Experimentally, Rb2O (Fm-3m) has a cohesive energy of 177.8 kcal/mol (atomization energy per formula unit). Within AFQMC, antifluorite Rb2O (geometry: r2SCAN-rVV10) is found to have a cohesive energy E_coh of 2.54 eV per atom.